The C_Si-H_i complex in Si (charge 0, C3v symmetry, local vibrational mode: the 2nd highest of 4, a bend or wag of H across its bond to C, 2-fold degenerate) was studied in RPBE at r²SCAN's lattice, where its harmonic frequency calculated in the 64-atom host supercell with one k-point equals 923 1/cm.
the F2/Cu2O(111) adsorption system with a bare substrate (coverage 0.81 per nm², reacted: split into 2 × F (on Cu), 1 F-F bond opened) was studied in RPBE-D3//r²SCAN+rVV10 (remark: not checked against measurements; the gap nearly closes, so it's sensitive to the cell and method; distant slab atoms move, so it may depend on the cell's size; the surface is metastable, as it has a lower form), where its adsorption energy of the reacted state relative to the gas-phase molecule (negative if exothermic) equals -5.45 eV.
Within r²SCAN+rVV10, one H2O molecule in amorphous Si4O5N2 (at one cell's lowest site, centred 2.82 Å from the nearest atom of the undisturbed glass, closest contact H to O 2.04 Å, at rest) (remark: a learned potential made the glass; for the intact gas, which may also react with the glass) is found to have a net Bader charge on the molecule of -0.01 e, a maximum intramolecular bond distance of 0.972 Å, a maximum host-atom displacement of 0.06 Å and a ΔE_strain of the amorphous host of 0.03 eV.
The point defect Re_Al in α-Al2O3 (space group No. 167) was studied in DD-RSH-CAM, where its r_min(Re–O), charge state q = +1 equals 1.97 Å, its off-center distance of the Re dopant, charge state +1 equals 0.03 Å, its r_min(Re–O), charge state q = 0 equals 2.00 Å, its off-center distance of the Re dopant, charge state 0 equals 0.03 Å, its r_min(Re–O), charge state q = -1 equals 2.08 Å and its off-center distance of the Re dopant, charge state -1 equals 0.09 Å.
Within PBEsol on HSE06 geometries, Ge on Ga's site next to a vacancy of Ga in wurtzite GaN (space group P63mc) (charge -1, spin 1/2, about Cs symmetry, nucleus: N with 3 Ga at 1.85 to 1.86 Å, 3.49 Å from the atom with the most spin, mean of 2 alike) is found to have a ¹⁴N isotropic hyperfine coupling constant of 5.88 MHz, a ¹⁴N anisotropic hyperfine constant b (A∥ = a + 2b) of 4.76 MHz, a ¹⁴N quadrupole coupling constant e²qQ/h of -1.63 MHz and a Voronoi spin population of the atom of 0.104 electrons.
An O atom (bonded to 3 Ga; 3.06 Å from the defect) at interstitial H (charge -1; as a hydroxyl; nearest metals Ga at 2.4 Å, Ga at 2.6 Å, Ga at 2.7 Å, Ga at 2.8 Å and Ga at 2.9 Å) in amorphous Ga2O3 was studied in DFT (r2SCAN) (remark: such values missed their lab check; a learned potential made the glass; metals trap two of the electrons, and in HSE06 such forms are almost never as stable as charge +1; includes a lasting rearrangement of the glass), where its C_Q(¹⁷O) equals 6.13 MHz and its EFG tensor asymmetry equals 0.39.
Within LC-ωPBE-D3(BJ)/SMD//B3LYP-D4 with no outer waters, the aqueous conversion of [Zn(NCS)(H2O)5]⁺ (octahedral, singlet, ligand bound by 1 N) to [Zn(NCS)(H2O)4]⁺ (trigonal bipyramidal, singlet, ligand bound by 1 N) (balanced by liquid water; ligand, in any protonation state: thiocyanate) (remark: not checked against measurements) is found to have a standard Gibbs energy change at 25 °C of -2.9 kJ/mol.
Within r²SCAN+rVV10, the reaction Mg-O + H2O → Mg-OH + H-O of one molecule with one Mg-O bond in MgAl2O4 in the amorphous state (at one 2.08 Å bond picked as typical, with the attacked Mg bonded to 5 O, and the leaving O to 1 Al and 3 Mg at angles of 89°, 109° and 128° to the bond) (remark: this method missed its lab check on reaction energies; a learned potential made the glass; other bonds change too; the search is unsure in glasses with a metal) is found to have a G(products) − G(reactants) at 25 °C with each gas at 1 bar of 1.31 eV, a G(products) − G(reactants) at 400 °C with each gas at 1 bar of 1.97 eV and a G(products) − G(reactants) at 900 °C with each gas at 1 bar of 2.81 eV.